Computed values

bcc iron(110) surface, slab thickness = 6.0 Å | DFT (PBE) | electronic density of states near the Fermi level (within about 0.2 eV): 1.029 states/eV per atom | largest local magnetic moment (spin contribution): 2.666 μB
MnFe (space group Pm-3m), Zn substituting for Mn, 25% Zn | DFT-LDA | cell length a: 2.758 Å | average distance from the dopant site to its 8 nearest neighbors: 2.388 Å | atomic volume change ΔΩ/Ω0: 1.807 %
GaFeO3 (space group R32, rhombohedral), Cd-for-Ga substitution (CdGa), 1 of 8 replaced | PBEsol+U (remark: not the ground state) | net magnetic moment of the simulation cell (spin only): 39 μB | largest local magnetic moment (spin contribution): 4.223 μB
Y2ClF (space group R3m, rhombohedral) | PET-MAD-S 1.6 (machine-learned potential) | wavenumber of the lowest-lying optical phonon at the Brillouin zone centre (negative if imaginary): 72.21 cm⁻¹
Cs2PtC2 (space group P-3m1), (11-20) surface, 5.8 Å film | r2SCAN meta-GGA | mean nearest-neighbour distance: 2.145 Å | film thickness (nucleus to nucleus): 3.710 Å | separation of the closest pair of atoms: 1.270 Å
L12 Fe3Ni (space group Pm-3m) | DFT (PBEsol) | electronic density of states near the Fermi level (within about 0.4 eV): 1.433 states/eV per atom | spin polarization P close to the Fermi level: 16.49 % | Hill shear modulus: 102.8 GPa | VRH-averaged elastic modulus E: 258.6 GPa | largest local magnetic moment (spin contribution): 1.783 μB | Voigt-Reuss-Hill Poisson ratio ν_VRH: 0.259
SnHfTi2O8 (space group P3m1, trigonal) | DFT (PBE) (remark: doubtful) | conduction-band effective mass: 3.94 m0
layered LiCoO2 (space group R-3m) | DFT (PBEsol) (remark: doubtful) | calculated largest energy gap near the Fermi level: 0.968 eV | calculated energy gap between occupied and unoccupied states: 0.968 eV
B3AlP2As2(010) surface (space group Cm, monoclinic), slab thickness = 3.4 Å | HSE06+D3(BJ) | calculated band gap: 2.07 eV
Sc2InN3 (space group Immm, orthorhombic), neutral missing In atom (VIn), 30-site supercell | DFT (PBEsol) | mean outward displacement of first-shell atoms from the defect site: 0.092 Å | largest displacement magnitude among host-lattice atoms: 0.123 Å
ZrTiN (space group Pmn21, orthorhombic) | PET-MAD-S 1.6 (machine-learned potential) | Hill shear modulus: 109.8 GPa | VRH-averaged elastic modulus E: 274.1 GPa
zinc-blende SiGe(110) surface (space group F-43m, cubic), H-passivated thin film, t = 17.6 Å | DFT (PBEsol) | slab thickness between the outermost non-H nuclei: 15.61 Å | minimum interatomic distance excluding H atoms: 2.383 Å
MnZnOS (space group P3m1, trigonal) | DFT (PBE) | magnetization M: 1.25 Bohr magnetons per atom
zinc silicon nitride (ZnSiN2) (space group R-3m, rhombohedral), (11-20) face, slab thickness = 4.3 Å | PBE+D3(BJ) | E_vac − EF: 4.52 eV
TaGeSi (space group P3212, trigonal) | DFT (PBE) | cell length a: 4.907 Å | length of lattice vector c: 6.711 Å
ZnHgSSe (space group Pmm2, orthorhombic), Cu-for-Hg substitution (CuHg), 1 of 8 replaced | PBE+D3(BJ) (remark: doubtful: it includes the strain energy of another functional's geometry) | substitution energy E_sub: 0.36 eV
Cu2SnS3 (space group Cc) | PBE+D3 | calculated band gap: 0.00 eV
LiAgF4(001) surface (space group P21/c, monoclinic), slab thickness = 12.1 Å | HSE06@PBE | calculated band gap: 2.67 eV
Cd2Mn3O8 (space group P63mc), F substituting for O (next to 3 Mn), 1 in 16 | HSE06 hybrid DFT | calculated largest energy gap near the Fermi level: 2.130 eV | calculated energy gap between occupied and unoccupied states: 2.130 eV | net magnetic moment of the simulation cell (spin only): 19 μB | largest local magnetic moment (spin contribution): 3.774 μB
alpha-cristobalite-like carbon dioxide(001) surface, slab thickness = 7.0 Å | HSE06 hybrid DFT | VBM depth below vacuum: 10.55 eV
Sb2Te3 (space group R-3m), sheet, 1 layer | PBEsol+D3 | VBM depth below vacuum: 4.80 eV
hexagonal CdH2O2 | DFT-LDA | calculated lowest direct band-gap energy E_dir: 1.939 eV
orthorhombic silicon disulfide (space group Ibam, orthorhombic), neutral missing S atom (VS), 36-site supercell | DFT-LDA | calculated largest energy gap near the Fermi level: 2.545 eV | calculated energy gap between occupied and unoccupied states: 2.545 eV
fluorite-type AuGa2(111) surface, slab thickness = 14.1 Å | r2SCAN meta-GGA (remark: doubtful: it includes the strain energy of another functional's geometry) | surface energy γ: 0.75 J m-2